* Na2SrCaSb2 (space group P-4m2), (2+2) SL: GGA-PBEsol calculated Eg 1.58 eV